| Compound | Symmetry | System | Functional | Number of broken bonds per unit area [per nm²] | Constrained (uniaxial-strain) modulus M normal to the plane [GPa] |
|---|---|---|---|---|---|
| cubic Ge | Fd-3m, #227 | brittle cleavage parallel to the (111) crystallographic plane, cut between atomic planes 2.46 Å apart | DFT-r2SCAN | 7.2 | 160 |